Calculated properties

initially bare Si-Co-Si-trilayer-terminated CoSi2(111) after adsorption of 16.4 S per nm², reaction S(g) → S(surface), simulation cell with a 1.10 nm² cross-section parallel to the surface; r²SCAN+rVV10 (remark: not checked against measurements; a rebuilt layer, which a real surface needn't reach); mean reaction energy between zero coverage and this coverage: -4.11 eV